GeSSe, two-dimensional (2D) nanosheet, in-plane strain: -1.6%, biaxial / GGA-PBEsol / avg. NN distance rNN: 2.445 Å / separation of the outermost nuclei along the surface normal: 2.938 Å / shortest S nearest-neighbour distance: 2.410 Å / longest S bond length in the first coordination shell: 2.410 Å
ordered PdSe0.5Te0.5, two-dimensional (2D) nanosheet / GGA-PBEsol / avg. NN distance rNN: 2.504 Å / separation of the outermost nuclei along the surface normal: 2.744 Å / lattice parameter a: 4.271 Å / mean Pd-site bond distance (CN = 8): 2.781 Å
GaAl2P3 (space group Cc), +3.6% biaxial strain in the (010) plane, other dimensions held / GGA-PBE / avg. NN distance rNN: 2.423 Å / shortest Ga nearest-neighbour distance: 2.430 Å / longest Ga bond length in the first coordination shell: 2.467 Å
ordered Hf0.5Ti0.5Si2 (space group Amm2), +2.4% [010]/[100] shear strain / GGA-PBE / avg. NN distance rNN: 2.517 Å / shortest Ti nearest-neighbour distance: 2.585 Å / longest Ti bond length in the first coordination shell: 2.803 Å
K2HgSnBr6 (potassium mercury tin bromide) (space group P4/mmm), in the K2HgSnCl6 lattice / GGA-PBE / avg. NN distance rNN: 2.906 Å / mean Br-site bond distance (CN = 2): 2.725 Å
rutile hafnium oxide / LDA (remark: doubtful) / avg. NN distance rNN: 2.060 Å / lattice parameter a: 4.777 Å / mean Hf-site bond distance (CN = 6): 2.063 Å
Ca2MnFeSi2 (calcium manganese iron silicide) (space group P-4m2), +6.75% [001]/[100] shear strain / GGA-PBEsol / avg. NN distance rNN: 2.525 Å / shortest Ca nearest-neighbour distance: 2.933 Å / longest Ca bond length in the first coordination shell: 3.176 Å
BaMg2As2 (space group P-3m1), on the lattice of BaMg2P2 / GGA-PBE / avg. NN distance rNN: 2.780 Å / mean As-site bond distance (CN = 4): 2.665 Å